Relaxed structures from a DFT study of interstitial H near the interface of Si3N4 on the polar faces of Al0.25Ga0.75N

They can include metastable forms and reference structures, such as a clean host or a free molecule. Learned potentials proposed many of the starting structures, and made any amorphous part.

A periodic cell (Al20Ga55H22N146Si50, charge -1), relaxed in r2SCAN:
293
Lattice="11.4786 0 0 -0.4415 11.4701 0 -0.3003 -0.2072 23.7841" pbc="T T T"
H 7.256 10.368 0.005
N 10.196 1.205 0.467
N 0.044 6.633 0.53
N 9.175 4.411 0.678
N 6.988 1.982 0.779
N 3.838 2.712 0.827
N 0.746 3.525 0.829
N 6.095 5.025 0.76
N 2.125 8.903 0.81
N 10.555 9.683 0.799
N 4.305 11.084 0.768
N 1.638 0.427 0.911
N 3.106 5.803 0.91
N 8.315 7.366 0.907
N 5.249 8.044 0.88
N 7.466 10.438 0.989
Al 0.406 1.682 1.349
Ga 8.736 2.503 1.251
Ga 10.148 7.86 1.337
Al 9.248 10.973 1.308
Ga 6.531 0.284 1.438
Ga 3.357 0.892 1.44
Ga 5.69 3.192 1.407
Ga 2.582 4.097 1.44
Ga 10.954 4.878 1.405
Al 4.765 6.271 1.434
Ga 1.798 7.05 1.358
Al 0.835 10.198 1.38
Ga 7.836 5.574 1.453
Ga 6.998 8.638 1.509
Ga 3.903 9.33 1.476
N 9.225 10.945 3.22
N 0.355 1.756 3.259
N 8.786 2.521 3.254
N 10.968 4.854 3.313
N 4.828 6.33 3.34
N 1.744 7.113 3.337
N 10.117 7.842 3.289
N 0.847 10.092 3.279
N 6.518 0.207 3.377
N 3.491 0.943 3.38
N 5.66 3.326 3.358
N 2.574 4.038 3.37
N 7.823 5.551 3.37
N 6.971 8.619 3.409
N 3.898 9.314 3.389
Ga 1.68 0.445 3.919
Ga 10.096 1.246 3.94
Ga 6.99 2.015 3.945
Al 3.042 5.813 3.898
Ga 10.548 9.655 3.923
Ga 3.9 2.746 3.989
Ga 0.806 3.52 3.962
Ga 9.204 4.296 3.96
Al 6.078 5.068 3.991
Ga -0.005 6.618 4.015
Ga 8.342 7.349 3.975
Al 5.238 8.083 3.979
Al 2.123 8.871 3.959
Ga 7.454 10.435 3.964
Ga 4.335 11.118 4.059
N 2.986 5.759 5.777
N 5.284 8.152 5.822
N 2.094 8.925 5.818
N 1.683 0.481 5.887
N 10.092 1.237 5.891
N 6.979 1.958 5.91
N 3.898 2.724 5.928
N 0.765 3.542 5.915
N 9.257 4.312 5.906
N 6.089 5.064 5.871
N 8.366 7.362 5.909
N 10.52 9.665 5.873
N 7.428 10.47 5.914
N 0.025 6.575 5.959
N 4.357 11.077 6.003
Al 6.527 0.199 6.531
Ga 8.756 2.509 6.511
Ga 5.662 3.279 6.531
Ga 2.57 4.032 6.505
Al 11 4.827 6.521
Ga 7.858 5.568 6.494
Ga 4.696 6.403 6.539
Al 1.873 7.144 6.533
Ga 10.151 7.87 6.526
Ga 7.003 8.649 6.488
Ga 0.817 10.164 6.529
Ga 9.206 10.926 6.538
Ga 3.462 0.932 6.56
Ga 0.379 1.748 6.556
Al 3.857 9.218 6.559
H 3.447 7.608 7.127
N 6.54 0.223 8.439
N 10.988 4.79 8.422
N 7.833 5.556 8.437
N 1.678 7.091 8.438
N 6.942 8.63 8.444
N 3.418 1.014 8.53
N 0.417 1.706 8.533
N 8.758 2.506 8.456
N 5.634 3.283 8.497
N 2.612 4.015 8.48
N 4.852 6.3 8.524
N 10.097 7.918 8.475
N 3.933 9.377 8.471
N 0.845 10.2 8.519
N 9.211 10.921 8.494
Ga 9.201 4.314 9.025
Ga -0.061 6.604 9.04
Ga 8.309 7.366 9.009
Al 5.216 8.094 9.037
Ga 10.088 1.241 9.106
Ga 6.982 2 9.087
Al 3.896 2.767 9.097
Ga 0.845 3.526 9.126
Al 6.117 5.028 9.056
Ga 3.022 5.83 9.09
Ga 2.157 8.859 9.115
Ga 7.424 10.409 9.076
Ga 4.31 11.156 9.075
Al 1.72 0.458 9.166
Ga 10.562 9.696 9.178
N 8.341 7.386 10.926
N 5.213 8.094 10.93
N 3.903 2.773 11.005
N 9.195 4.314 10.955
N 6.137 4.999 10.957
N 2.963 5.846 11.048
N -0.031 6.645 10.969
N 7.431 10.414 11.046
N 4.261 11.068 11.024
N 1.692 0.464 11.105
N 10.07 1.301 11.057
N 7.042 1.982 11.067
N 0.819 3.501 11.135
N 2.175 8.815 11.094
N 10.558 9.76 11.21
Ga 10.965 4.869 11.528
Ga 4.786 6.275 11.549
Ga 6.467 0.17 11.59
Al 8.786 2.582 11.579
Ga 5.673 3.232 11.628
Ga 7.864 5.624 11.582
Ga 10.094 7.907 11.604
Ga 6.983 8.601 11.564
Al 3.926 9.278 11.601
Ga 3.483 0.982 11.714
Al 0.353 1.715 11.653
Al 1.665 7.076 11.673
Ga 9.131 11.028 11.744
Ga 2.603 4.066 11.779
Ga 0.942 10.124 11.864
H 0.227 1.523 13.233
H 3.778 1.159 13.305
N 6.092 -0.001 13.422
N 8.938 2.949 13.389
N 10.789 5.204 13.46
N 8.073 5.776 13.503
N 5.005 6.113 13.455
N 9.989 7.825 13.501
N 6.978 8.288 13.456
N 1.391 7.154 13.553
N 4.054 8.696 13.561
N 5.572 3.146 13.728
N 2.95 4.276 13.66
N 9.015 0.003 13.807
N 1.573 9.836 13.822
H 6.545 3.391 13.948
H -0.019 4.539 13.876
Si 9.144 4.569 13.936
Si 8.393 7.42 14.007
Si 5.485 7.622 14.04
H 4.259 9.631 13.952
Si -0.217 6.846 14.114
Si 4.553 4.659 14.207
H 0.438 2.654 14.291
Si 2.38 8.347 14.315
Si 5.58 1.338 14.43
H 9.314 10.976 14.353
Si 6.951 11.189 14.487
Si 8.827 1.724 14.566
N 0.548 3.387 15.007
N 7.245 1.389 15.141
Si 2.169 3.899 15.118
Si 0.891 10.605 15.112
N 1.518 0.808 15.378
N 10.665 10.649 15.536
N 9.196 4.322 15.606
N 3.364 2.738 15.71
N 8.461 7.86 15.717
N 4.648 0.46 15.771
N 10.085 1.838 15.772
N 5.684 7.657 15.755
N 6.584 10.18 15.791
N 4.706 4.837 15.943
N -0.386 6.796 15.87
Si 10.611 3.458 16.026
N 2.801 8.048 16.01
Si -0.109 0.81 16.135
Si 3.017 1.177 16.143
H 9.043 5.119 16.21
N 1.946 5.254 16.247
Si 7.031 8.591 16.294
Si 9.803 7.588 16.749
Si 4.367 7.93 16.747
Si 4.535 3.346 16.835
N 1.281 10.028 16.756
Si 5.263 10.866 16.776
H 6.416 2.063 16.913
Si 0.496 5.754 17.003
Si 3.441 5.396 17.051
Si -0.37 10.203 17.155
N 4.241 9.576 17.389
N 11.07 4.21 17.467
Si 2.505 9.166 17.452
N 5.695 2.367 17.575
H 6.81 6.047 17.688
N 2.589 1.353 17.791
N 10.298 8.919 17.796
N -0.151 0.32 17.863
N 9.397 6.436 17.942
N 6.853 0.124 18.03
N 4.052 6.702 17.951
N 7.081 8.769 18.008
N 3.491 4.007 18.052
H 2.03 0.618 18.197
N 0.605 6.747 18.442
H 8.749 2.138 18.491
Si 7.926 5.993 18.646
Si 7.369 10.362 18.734
Si 2.666 2.736 18.79
Si 10.059 3.887 18.905
Si 5.915 1.281 19.005
N 9.638 2.207 18.98
N 8.352 4.429 19.192
Si 10.566 6.513 19.225
N 2.104 8.849 19.19
Si 10.358 0.687 19.28
N 8.975 10.673 19.362
Si 10.108 9.298 19.499
Si 6.499 8.127 19.572
Si 4.272 6.279 19.673
N 4.975 -0.058 19.803
N 1.291 3.029 19.817
Si 1.603 7.268 19.795
N 10.926 4.978 19.93
N 3.806 2.308 19.977
N 5.424 4.905 20.012
N 2.563 5.86 20.128
N 7.497 6.863 20.099
N 4.892 7.925 20.124
N 6.396 2.48 20.225
N 9.9 7.771 20.17
N 6.637 9.757 20.171
Si 7.11 4.046 20.293
N 2.138 0.321 20.362
Si 1.716 10.066 20.435
Si 1.121 4.654 20.468
N -0.03 9.89 20.454
Si 3.772 0.746 20.646
Si 4.891 3.374 20.608
Si 4.78 9.742 20.654
Si 1.124 1.599 20.908
N 10.985 0.938 20.997
H -0.389 10.706 20.969
Si 8.694 7.373 21.321
N 0.704 7.369 21.413
H 0.164 8.234 21.374
N 3.137 9.881 21.526
Si 7.26 10.097 21.77
N 8.364 0.287 22.01
N 7.349 4.321 22.03
N 0.77 4.831 22.178
N 9.545 6.03 22.21
N 8.208 8.751 22.166
N 4.073 0.946 22.321
N 4.508 3.65 22.263
N 5.529 10.153 22.255
H 7.563 0.826 22.361
Si 9.804 1.26 22.38
N 1.669 2.303 22.388
N 10.105 3.039 22.37
H 5.476 6.137 22.386
Si -0.164 6.244 22.503
Si 8.957 4.406 22.691
Si 5.767 4.749 22.798
Si 4.05 10.835 22.809
Si 3.425 2.414 22.895
Si 0.368 3.353 22.895
H 4.974 7.892 23.644
H 1.903 8.672 23.573
H 10.18 9.442 23.56
H 7.968 7.296 23.679

A periodic cell (Al20Ga55H22N146Si50, charge +1), relaxed in r2SCAN:
293
Lattice="11.4786 0 0 -0.4415 11.4701 0 -0.3003 -0.2072 23.7841" pbc="T T T"
H 7.27 10.313 0.01
N 10.194 1.203 0.464
N 0.04 6.633 0.535
N 9.173 4.41 0.673
N 6.99 1.983 0.776
N 3.827 2.716 0.824
N 0.744 3.523 0.829
N 6.086 5.03 0.763
N 2.126 8.9 0.833
N 10.561 9.682 0.805
N 4.301 11.081 0.77
N 1.632 0.418 0.936
N 8.301 7.372 0.912
N 5.241 8.044 0.911
N 3.097 5.807 0.979
N 7.466 10.424 0.995
Ga 8.744 2.499 1.221
Al 0.399 1.679 1.335
Ga 10.138 7.859 1.313
Al 9.249 10.972 1.289
Ga 6.533 0.279 1.4
Ga 3.355 0.896 1.417
Ga 5.683 3.188 1.374
Ga 2.568 4.088 1.439
Ga 10.948 4.876 1.385
Ga 7.835 5.572 1.429
Al 4.767 6.27 1.44
Ga 1.782 7.055 1.361
Al 0.836 10.189 1.395
Ga 6.989 8.636 1.529
Ga 3.899 9.336 1.485
N 8.79 2.519 3.238
N 9.23 10.941 3.212
N 0.353 1.754 3.255
N 5.656 3.316 3.34
N 10.96 4.85 3.301
N 10.1 7.845 3.279
N 0.86 10.078 3.311
N 6.526 0.207 3.353
N 3.485 0.957 3.368
N 2.566 4.048 3.392
N 7.822 5.549 3.36
N 4.825 6.328 3.383
N 1.73 7.118 3.369
N 6.946 8.617 3.446
N 3.9 9.321 3.421
Ga 1.678 0.448 3.899
Ga 10.095 1.245 3.922
Ga 7.001 2.013 3.9
Ga 0.792 3.515 3.941
Ga 9.2 4.287 3.936
Al 6.091 5.043 3.942
Al 3.029 5.822 3.873
Ga 10.545 9.652 3.911
Ga 7.462 10.447 3.939
Ga 3.897 2.753 3.966
Ga -0.039 6.612 3.978
Ga 8.334 7.344 3.955
Al 5.218 8.075 3.976
Al 2.133 8.861 3.982
Ga 4.343 11.158 4.01
N 6.124 4.987 5.837
N 2.954 5.812 5.823
N 1.687 0.464 5.879
N 10.098 1.239 5.877
N 7.005 1.944 5.879
N 3.888 2.764 5.919
N 0.742 3.535 5.902
N 9.243 4.309 5.891
N -0.029 6.561 5.933
N 8.337 7.363 5.898
N 5.241 8.323 5.869
N 2.164 8.861 5.889
N 10.533 9.655 5.867
N 7.451 10.498 5.896
N 4.364 11.183 5.967
Al 6.556 0.218 6.521
Ga 8.768 2.505 6.505
Ga 5.686 3.179 6.529
Ga 2.503 3.995 6.517
Al 10.971 4.807 6.515
Ga 7.88 5.564 6.499
Al 1.712 7.107 6.489
Ga 10.124 7.877 6.524
Ga 7.089 8.721 6.5
Al 3.841 9.474 6.52
Ga 0.818 10.153 6.542
Ga 9.231 10.94 6.535
Ga 3.436 0.983 6.557
Ga 0.372 1.731 6.552
Ga 4.655 5.869 6.592
H 5.135 7.673 6.642
N 6.536 0.215 8.423
N 8.755 2.502 8.445
N 10.99 4.791 8.409
N 7.823 5.554 8.427
N 4.821 6.297 8.447
N 1.725 7.097 8.374
N 6.943 8.626 8.428
N 3.921 9.33 8.394
N 3.418 1.002 8.518
N 0.413 1.699 8.52
N 5.629 3.28 8.481
N 2.604 4.004 8.474
N 10.103 7.913 8.463
N 0.844 10.191 8.512
N 9.211 10.915 8.485
Ga 9.201 4.309 9.029
Ga -0.047 6.603 9.026
Ga 8.317 7.36 9.016
Al 5.221 8.101 9.032
Ga 10.084 1.235 9.112
Ga 6.986 1.992 9.098
Al 3.894 2.753 9.108
Ga 0.829 3.512 9.139
Al 6.127 5.014 9.07
Ga 2.983 5.81 9.113
Ga 2.148 8.861 9.114
Ga 7.429 10.415 9.089
Ga 4.311 11.142 9.069
Al 1.713 0.452 9.168
Ga 10.557 9.695 9.193
N 9.191 4.312 10.947
N 6.125 4.997 10.946
N -0.019 6.641 10.944
N 8.34 7.38 10.917
N 5.206 8.078 10.902
N 3.9 2.763 11
N 2.961 5.838 11.04
N 7.427 10.409 11.042
N 4.261 11.046 11.001
N 1.681 0.45 11.085
N 10.064 1.294 11.051
N 7.036 1.98 11.06
N 0.814 3.492 11.131
N 2.178 8.804 11.073
N 10.555 9.754 11.205
Ga 10.963 4.866 11.532
Ga 6.461 0.166 11.595
Al 8.785 2.579 11.582
Ga 5.665 3.222 11.643
Ga 7.861 5.62 11.589
Ga 4.78 6.267 11.566
Ga 10.096 7.9 11.604
Ga 6.982 8.594 11.564
Al 3.925 9.265 11.609
Ga 3.467 0.963 11.714
Al 0.348 1.701 11.656
Al 1.663 7.072 11.681
Ga 2.599 4.049 11.793
Ga 9.128 11.025 11.767
Ga 0.941 10.116 11.874
H 0.225 1.498 13.231
H 3.685 1.113 13.284
N 6.092 0.015 13.423
N 8.94 2.946 13.384
N 6.975 8.281 13.444
N 10.79 5.201 13.452
N 8.071 5.77 13.497
N 5.005 6.11 13.454
N 1.39 7.152 13.545
N 9.989 7.817 13.492
N 4.056 8.694 13.549
N 5.576 3.141 13.726
N 2.951 4.278 13.657
N 9.023 -0.006 13.798
N 1.571 9.832 13.808
H 6.548 3.394 13.941
H -0.02 4.534 13.875
Si 9.144 4.566 13.938
H 4.259 9.628 13.946
Si 8.392 7.417 14.008
Si 5.486 7.62 14.045
Si -0.217 6.842 14.118
Si 4.553 4.657 14.216
H 0.443 2.649 14.296
Si 2.38 8.344 14.316
H 9.323 10.97 14.354
Si 5.614 1.346 14.461
Si 6.958 11.182 14.485
Si 8.842 1.722 14.566
N 0.549 3.392 14.999
N 7.266 1.384 15.147
Si 2.17 3.9 15.122
Si 0.893 10.607 15.104
N 1.525 0.808 15.372
N 10.667 10.65 15.525
N 9.199 4.319 15.604
N 3.371 2.741 15.705
N 8.461 7.858 15.711
N 4.659 0.468 15.769
N 10.096 1.837 15.765
N 5.686 7.656 15.753
N 6.586 10.176 15.786
N 4.709 4.839 15.944
N -0.386 6.793 15.867
Si 10.615 3.459 16.029
N 2.805 8.048 16.001
Si -0.101 0.809 16.134
Si 3.022 1.18 16.141
H 9.036 5.111 16.213
N 1.948 5.256 16.243
Si 7.033 8.589 16.297
Si 9.802 7.585 16.748
Si 4.367 7.931 16.747
N 1.28 10.022 16.743
Si 4.538 3.348 16.841
Si 5.267 10.865 16.779
H 6.43 2.075 16.931
Si 0.498 5.753 17.004
Si 3.44 5.397 17.053
Si -0.371 10.198 17.147
N 4.241 9.578 17.383
N 11.073 4.211 17.468
Si 2.505 9.168 17.45
N 5.697 2.371 17.583
H 6.806 6.046 17.691
N 2.592 1.354 17.788
N 10.296 8.917 17.791
N -0.147 0.315 17.857
N 9.395 6.434 17.939
N 6.852 0.122 18.03
N 4.05 6.705 17.951
N 7.08 8.767 18.008
N 3.49 4.008 18.053
H 2.033 0.617 18.192
N 0.603 6.748 18.441
H 8.746 2.14 18.492
Si 7.924 5.992 18.647
Si 7.37 10.36 18.734
Si 2.665 2.736 18.79
Si 10.059 3.887 18.907
Si 5.917 1.278 19.009
N 9.639 2.206 18.975
N 8.352 4.429 19.195
Si 10.563 6.513 19.223
N 2.104 8.851 19.187
Si 10.357 0.684 19.27
N 8.975 10.671 19.359
Si 10.108 9.297 19.494
Si 6.497 8.125 19.571
Si 4.27 6.281 19.674
N 4.976 -0.06 19.809
N 1.289 3.029 19.818
Si 1.602 7.27 19.791
N 10.925 4.98 19.933
N 3.8 2.309 19.984
N 5.421 4.908 20.02
N 2.561 5.862 20.128
N 7.495 6.863 20.101
N 4.889 7.926 20.124
N 6.394 2.479 20.232
N 9.898 7.772 20.17
N 6.636 9.755 20.172
Si 7.106 4.047 20.29
N 2.138 0.32 20.361
Si 1.713 10.065 20.432
Si 1.123 4.657 20.464
N -0.032 9.889 20.452
Si 3.769 0.746 20.646
Si 4.889 3.375 20.608
Si 4.778 9.737 20.653
Si 1.122 1.598 20.901
N 10.982 0.938 20.992
H -0.392 10.702 20.967
Si 8.691 7.377 21.319
N 0.704 7.373 21.415
H 0.162 8.238 21.373
N 3.134 9.877 21.529
Si 7.258 10.095 21.767
N 8.362 0.286 22.006
N 7.343 4.326 22.032
N 0.775 4.833 22.182
N 9.544 6.034 22.216
N 8.203 8.748 22.179
H 7.554 0.836 22.321
N 4.067 0.944 22.328
N 4.503 3.653 22.267
N 5.528 10.148 22.262
Si 9.802 1.26 22.356
N 1.661 2.297 22.391
N 10.102 3.04 22.371
H 5.468 6.152 22.396
Si -0.165 6.245 22.49
Si 8.954 4.409 22.678
Si 5.761 4.758 22.787
Si 4.044 10.828 22.8
Si 3.416 2.416 22.885
Si 0.364 3.352 22.886
H 1.904 8.674 23.595
H 10.209 9.449 23.564
H 7.943 7.328 23.684
H 4.97 7.895 23.674

A periodic cell (Al20Ga55H22N146Si50, charge +1), relaxed in r2SCAN:
293
Lattice="11.4786 0 0 -0.4415 11.4701 0 -0.3003 -0.2072 23.7841" pbc="T T T"
H 7.27 10.357 0.008
N 10.198 1.206 0.47
N 0.044 6.633 0.537
N 9.178 4.408 0.675
N 6.992 1.986 0.782
N 3.832 2.72 0.828
N 0.75 3.525 0.833
N 6.093 5.029 0.758
N 2.121 8.901 0.825
N 10.562 9.684 0.81
N 4.305 11.089 0.769
N 1.635 0.422 0.944
N 8.31 7.368 0.907
N 5.246 8.048 0.9
N 3.1 5.808 0.956
N 7.47 10.437 0.995
Ga 8.746 2.5 1.226
Al 0.403 1.684 1.343
Ga 10.146 7.859 1.313
Al 9.253 10.977 1.295
Ga 6.532 0.286 1.41
Ga 3.359 0.901 1.422
Ga 5.687 3.193 1.381
Ga 2.575 4.095 1.443
Ga 10.953 4.875 1.388
Ga 7.838 5.569 1.429
Al 4.769 6.266 1.422
Ga 1.789 7.053 1.361
Al 0.837 10.193 1.396
Ga 7.002 8.642 1.498
Ga 3.895 9.342 1.463
N 8.791 2.517 3.243
N 9.23 10.941 3.221
N 0.357 1.759 3.263
N 5.662 3.322 3.347
N 10.968 4.849 3.304
N 10.108 7.844 3.281
N 0.859 10.081 3.313
N 6.526 0.209 3.363
N 3.489 0.959 3.375
N 2.576 4.057 3.398
N 7.829 5.547 3.358
N 4.837 6.333 3.354
N 1.742 7.119 3.37
N 6.971 8.621 3.424
N 3.9 9.326 3.397
Ga 1.681 0.451 3.904
Ga 10.098 1.247 3.928
Ga 7.001 2.018 3.913
Ga 9.207 4.285 3.938
Al 3.046 5.826 3.894
Ga 8.343 7.337 3.945
Al 5.248 8.093 3.889
Ga 10.546 9.651 3.913
Ga 7.461 10.446 3.938
Ga 3.903 2.756 3.975
Ga 0.804 3.52 3.953
Al 6.094 5.052 3.953
Ga -0.028 6.61 3.978
Al 2.133 8.867 3.976
Ga 4.342 11.154 4.015
H 4.106 7.763 5.576
N 6.125 5.015 5.846
N 3.015 5.855 5.844
N 5.054 8.103 5.827
N 1.688 0.462 5.883
N 10.091 1.224 5.884
N 6.995 1.95 5.89
N 3.894 2.762 5.922
N 0.771 3.544 5.912
N 9.256 4.298 5.892
N -0.031 6.559 5.934
N 8.32 7.35 5.892
N 2.171 8.862 5.893
N 10.525 9.648 5.87
N 7.402 10.444 5.902
N 4.364 11.161 5.975
Al 6.543 0.222 6.529
Ga 8.763 2.499 6.509
Ga 5.676 3.227 6.534
Ga 2.556 4.045 6.519
Al 10.982 4.8 6.519
Ga 7.885 5.54 6.498
Al 1.713 7.098 6.497
Ga 10.12 7.871 6.527
Ga 7.074 8.664 6.526
Ga 0.813 10.154 6.546
Ga 9.213 10.922 6.537
Ga 3.436 0.988 6.562
Ga 0.378 1.738 6.554
Ga 4.791 6.16 6.59
Al 3.838 9.477 6.576
N 6.53 0.215 8.43
N 8.754 2.5 8.449
N 10.99 4.79 8.412
N 7.822 5.547 8.428
N 1.723 7.098 8.381
N 6.923 8.616 8.424
N 3.915 9.339 8.425
N 3.415 1.004 8.523
N 0.411 1.698 8.522
N 5.629 3.28 8.488
N 2.607 4.007 8.478
N 4.828 6.303 8.496
N 10.095 7.908 8.464
N 0.837 10.19 8.515
N 9.2 10.909 8.484
Ga 9.202 4.306 9.033
Ga -0.046 6.599 9.03
Ga 8.312 7.346 9.021
Al 5.206 8.089 9.039
Ga 10.082 1.233 9.112
Ga 6.981 1.997 9.1
Al 3.894 2.757 9.11
Ga 0.835 3.513 9.137
Al 6.116 5.015 9.077
Ga 3.001 5.808 9.109
Ga 2.137 8.858 9.128
Ga 7.418 10.415 9.092
Ga 4.305 11.151 9.088
Al 1.709 0.453 9.172
Ga 10.55 9.692 9.195
N -0.022 6.641 10.947
N 8.335 7.38 10.92
N 5.205 8.086 10.914
N 3.899 2.763 11.004
N 9.191 4.312 10.951
N 6.127 4.995 10.956
N 2.96 5.84 11.043
N 7.423 10.407 11.042
N 4.258 11.051 11.014
N 1.679 0.45 11.089
N 10.062 1.292 11.051
N 7.036 1.979 11.063
N 0.814 3.492 11.131
N 2.175 8.805 11.083
N 10.551 9.753 11.205
Ga 10.964 4.865 11.534
Ga 6.46 0.168 11.601
Al 8.784 2.578 11.584
Ga 5.664 3.222 11.647
Ga 7.859 5.618 11.594
Ga 4.779 6.269 11.568
Ga 10.094 7.899 11.607
Ga 6.977 8.594 11.571
Al 3.923 9.268 11.618
Ga 3.462 0.968 11.723
Al 0.346 1.702 11.657
Al 1.664 7.07 11.684
Ga 2.6 4.053 11.794
Ga 9.125 11.024 11.767
Ga 0.938 10.117 11.879
H 0.221 1.5 13.232
H 3.678 1.115 13.293
N 6.093 0.015 13.428
N 8.941 2.946 13.386
N 10.791 5.201 13.454
N 8.073 5.771 13.502
N 5.006 6.111 13.457
N 1.391 7.151 13.549
N 9.989 7.817 13.495
N 6.977 8.282 13.451
N 4.056 8.695 13.557
N 5.577 3.14 13.731
N 2.953 4.277 13.659
N 9.024 -0.007 13.799
N 1.57 9.831 13.812
H 6.55 3.394 13.944
H -0.018 4.534 13.877
Si 9.146 4.565 13.941
Si 8.393 7.417 14.012
Si 5.486 7.62 14.05
H 4.258 9.628 13.956
Si -0.216 6.841 14.12
Si 4.555 4.657 14.219
H 0.446 2.649 14.299
Si 2.38 8.343 14.32
H 9.324 10.97 14.354
Si 5.617 1.347 14.465
Si 6.96 11.181 14.488
Si 8.844 1.722 14.568
N 0.551 3.392 15.002
Si 2.172 3.9 15.124
Si 0.894 10.607 15.108
N 7.269 1.384 15.151
N 1.526 0.808 15.374
N 10.668 10.65 15.529
N 9.201 4.319 15.607
N 3.373 2.741 15.708
N 8.463 7.858 15.715
N 4.661 0.468 15.773
N 10.098 1.837 15.768
N 5.687 7.656 15.758
N 6.588 10.176 15.79
N 4.711 4.839 15.947
N -0.385 6.793 15.869
Si 10.618 3.459 16.03
N 2.806 8.048 16.006
Si -0.099 0.809 16.137
Si 3.023 1.18 16.143
H 9.039 5.111 16.215
N 1.95 5.256 16.246
Si 7.035 8.589 16.299
N 1.282 10.023 16.747
Si 4.54 3.348 16.843
Si 9.804 7.586 16.751
Si 4.369 7.931 16.751
Si 5.268 10.865 16.782
H 6.433 2.076 16.933
Si 0.5 5.753 17.006
Si 3.442 5.397 17.055
Si -0.369 10.198 17.15
N 4.243 9.578 17.387
N 11.076 4.21 17.47
Si 2.506 9.168 17.453
N 5.7 2.372 17.585
H 6.809 6.046 17.693
N 2.593 1.354 17.79
N 10.298 8.917 17.794
N -0.146 0.316 17.86
N 9.398 6.434 17.942
N 6.855 0.122 18.032
N 4.053 6.704 17.954
N 7.083 8.767 18.01
N 3.492 4.008 18.056
H 2.031 0.618 18.193
N 0.606 6.748 18.443
H 8.75 2.139 18.495
Si 7.927 5.992 18.648
Si 7.373 10.36 18.736
Si 2.667 2.736 18.791
Si 10.063 3.886 18.909
Si 5.92 1.278 19.01
N 9.642 2.206 18.979
N 8.355 4.428 19.195
Si 10.567 6.512 19.225
N 2.107 8.852 19.19
Si 10.36 0.684 19.273
N 8.978 10.671 19.363
Si 10.112 9.297 19.497
Si 6.501 8.125 19.573
Si 4.273 6.28 19.676
N 4.98 -0.06 19.811
N 1.292 3.029 19.821
Si 1.606 7.27 19.793
N 10.928 4.98 19.936
N 3.804 2.309 19.983
N 5.426 4.907 20.021
N 2.564 5.862 20.131
N 7.499 6.862 20.103
N 4.893 7.925 20.128
N 6.398 2.478 20.234
N 9.902 7.772 20.173
N 6.639 9.754 20.174
Si 7.11 4.045 20.29
N 2.141 0.32 20.364
Si 1.717 10.066 20.435
Si 1.126 4.657 20.466
N -0.028 9.889 20.456
Si 3.773 0.747 20.646
Si 4.893 3.374 20.608
Si 4.782 9.737 20.656
Si 1.126 1.598 20.904
N 10.986 0.938 20.995
H -0.389 10.702 20.971
Si 8.695 7.376 21.32
N 0.708 7.374 21.419
H 0.165 8.238 21.375
N 3.138 9.879 21.532
Si 7.263 10.094 21.769
N 8.368 0.284 22.011
N 7.35 4.324 22.032
N 0.778 4.832 22.184
N 9.548 6.033 22.218
N 8.208 8.747 22.182
H 7.559 0.836 22.322
N 4.072 0.947 22.327
N 4.507 3.654 22.267
N 5.533 10.149 22.265
Si 9.807 1.26 22.359
N 1.665 2.297 22.394
N 10.108 3.039 22.374
H 5.476 6.151 22.393
Si -0.161 6.245 22.493
Si 8.96 4.408 22.68
Si 5.767 4.756 22.783
Si 4.05 10.834 22.8
Si 3.421 2.418 22.887
Si 0.37 3.353 22.89
H 1.889 8.671 23.587
H 10.206 9.452 23.569
H 7.962 7.314 23.678
H 4.974 7.899 23.661
